Calculated properties

trigonal SrGdZn<sub>2</sub>Ga<sub>2</sub> (P-3m1) by HISS => electronic density of states near the Fermi level (within about 0.2 eV) 0.302 states/eV per atom, spin polarization near the Fermi level -3.29 %, maximum atom-resolved spin moment 7.091 μB